Computed values

r²SCAN run on CoCu2In2 (space group P3m1), at 4 GPa (remark: doubtful) finished: V/N = 15.8 A^3/atom